Calculated properties

Task: estimate the GGA-PBEsol result for zinc-blende GaN (space group F-43m) (+2.25% uniaxial strain along [111], other dimensions held).
Answer: computed band gap 1.53 eV
In the lab, unstrained GaN (zincblende, F-43m) shows a band gap of 3.23 eV (direct, modulated photoreflectance).